Crystal; Space group; Case; Method; Result
trigonal Te; #152; H_i center; DFT-HSE06; "minimum H–Te interatomic distance in charge state +1 1.68 angstrom; minimum H–Te interatomic distance in charge state 0 1.89 angstrom; minimum H–Te interatomic distance in charge state -1 1.89 angstrom"
ZnTe; -; H_i center; DD-RSH-CAM; "minimum H–Te interatomic distance in charge state +1 1.68 angstrom; minimum H–Zn interatomic distance in charge state -1 1.72 angstrom"